Computed values

Si, defect pair of a hydrogen interstitial and a carbon interstitial (H(i)–C(i)), charge +1, Cs symmetry, local vibrational mode: the 4th highest of 7 / r2SCAN / harmonic wavenumber 825 cm-1 / harmonic wavenumber (¹³C in place of ¹²C at the defect's C) 804 cm-1 / harmonic wavenumber (³⁰Si in place of ²⁸Si at a Si 1.80 Å from the defect's C) 817 cm-1